ωB97M-V/SMD//B3LYP-D4 run on second transition state in the aqueous cleavage of the Si-O bond of SiF3-OZr(OH)3 (a cluster model of a silicate of Zr) by H3PO4, 3 further explicit waters, etchant at 1 mol/L, associative path; at this point: 2 H transfers finished: Si-O Wiberg bond order (bond to the leaving group) = 0.67, intrinsic atomic orbital charge on the central Si = 2.00 e, intrinsic atomic orbital charge on the leaving O = -0.92 e
harmonic transition-state theory on rev-vdW-DF2 run on reaction Mo(N(CH3)2)4* + O* → Mo(CH3NCH2)(N(CH3)2)3* + OH* on Mo(321) precovered with 10.8 O per nm², surface cell area 1.67 nm² (remark: this method missed its lab check on clean surfaces' barriers; the layer rearranges into a higher form than its reference, and a lower one may exist; may be too fast, as any rise to the separated fragments isn't counted) finished: log10 of the forward rate constant in s⁻¹ (200 °C, per site at unit coverages) = 1.3, log10 of the forward rate constant in s⁻¹ (300 °C, per site at unit coverages) = 3.4, log10 of the forward rate constant in s⁻¹ (400 °C, per site at unit coverages) = 4.8